Computed values

Calculations on ScCu2InO4 (P2/m) (under uniaxial strain of -4.5% in the [100] direction) with DFT (PBEsol) (remark: doubtful) yield a m_h* (harmonic average over directions) of 1.071 m_0.
Calculations on AuBiBr4 (Cmmm) with PBE+D3(BJ) (remark: doubtful) yield a m_h* (harmonic average over directions) of 0.986 m_0.
With vdW-DF-cx, we obtain for Bi2FeAlO6 (R3) (ε_biax = +1% in the (0001) plane) (remark: not the ground state; doubtful) a m_h* (harmonic average over directions) of 4.051 m_0.
With DFT (PBEsol), we obtain for scandium aluminate (R3m) (+2% uniaxial deformation along [11-20], cell otherwise fixed) a m_h* (harmonic average over directions) of 0.876 m_0, an E_strained − E_unstrained of 3.771 meV per atom and a uniaxial stress (tension positive) of 6.080 GPa.
With DFT-LDA, we obtain for ordered AlSe0.875S0.125 (P3m1) a m_h* (harmonic average over directions) of 0.399 m_0.
Calculations on ordered Cd0.75Zn0.25Te0.5Se0.5 (Amm2) (-3.6% uniaxial deformation along [001], cell otherwise fixed) with DFT (PBEsol) yield a m_h* (harmonic average over directions) of 0.166 m_0, an E_strained − E_unstrained of 8.185 meV per atom and a uniaxial stress (tension positive) of -2.281 GPa.
Calculations on ordered Mg0.5Zn0.5Sc2O4 (F-43m) (under uniaxial strain of +2.4% in the [001] direction) with GLLB-SC (remark: doubtful) yield a m_h* (harmonic average over directions) of 1.570 m_0.
With DFT (PBEsol), we obtain for ordered Mg0.25Zn0.75S (Pm) a m_h* (harmonic average over directions) of 0.453 m_0.
Calculations on Sr2BiAsO6 (I4/m) (-4.5% biaxial strain in the (001) plane, other dimensions held) with DFT (PBE) (remark: doubtful) yield a m_h* (harmonic average over directions) of 1.125 m_0.
With DFT (PBEsol), we obtain for ordered Ba0.5Sr0.5TiO3 (P4/mmm) (+3% uniaxial deformation along [001], cell otherwise fixed) (remark: doubtful) a m_h* (harmonic average over directions) of 1.143 m_0.
Calculations on Mg3Zn4O7 (R3m) (ordered R3m structure with 29% unlike-atom pairs) with DFT (PBEsol) yield a m_h* (harmonic average over directions) of 0.728 m_0.
Calculations on Sc2AlN3 (Immm) with DFT (PBE) yield a m_h* (harmonic average over directions) of 0.392 m_0.
With DFT (PBEsol), we obtain for TaSb2VO10 (Amm2) (+1.5% biaxial strain in the (010) plane) (remark: doubtful) a m_h* (harmonic average over directions) of 5.744 m_0.
With DFT (PBE), we obtain for caesium bismuthide (Fm-3m) (pressure: 2 GPa) a m_h* (harmonic average over directions) of 0.600 m_0.
With DFT (PBE), we obtain for ordered Mg0.4Zn0.6S (R3m) a m_h* (harmonic average over directions) of 0.522 m_0.
Calculations on K2WO4 (C2/m) with DFT (PBEsol) yield a m_h* (harmonic average over directions) of 3.044 m_0.
With DFT (PBE), we obtain for 6H-SiC (P63mc) a m_h* (harmonic average over directions) of 0.611 m_0. As measured, SiC (P63mc) has a hole mass of 1 m_e (6H, p-type, Hall measurements).
Calculations on ordered MgSn0.5Si0.5N2 (C2) (pressure: 16 GPa) with DFT (PBE) (remark: doubtful) yield a m_h* (harmonic average over directions) of 3.769 m_0.
Calculations on PbCdSe2 (P3m1) with rSCAN (remark: doubtful) yield a m_h* (harmonic average over directions) of 0.636 m_0.
With DFT (PBEsol), we obtain for Ta2S5 (Pmmn) (remark: doubtful) a m_h* (harmonic average over directions) of 1.364 m_0.
With rev-vdW-DF2, we obtain for ordered W0.25Mo0.75Te2 (Imm2) (ε_biax = -0.5% in the (010) plane) (remark: doubtful) a m_h* (harmonic average over directions) of 0.660 m_0.
With optB88-vdW, we obtain for TiSi3O8 (P3m1) (ε_biax = +4.5% in the (10-10) plane) a m_h* (harmonic average over directions) of 1.399 m_0.
Calculations on GeBiSbS4 (R3m) (ε_biax = +2% in the (0001) plane) with DFT-LDA yield a m_h* (harmonic average over directions) of 0.204 m_0, an E_strained − E_unstrained of 5.887 meV per atom and an average in-plane stress (tensile positive) of 2.095 GPa.
With DFT-LDA, we obtain for ordered SnGe0.5Si1.5N4 (Pm) (ε_biax = -1% in the (010) plane) a m_h* (harmonic average over directions) of 1.972 m_0.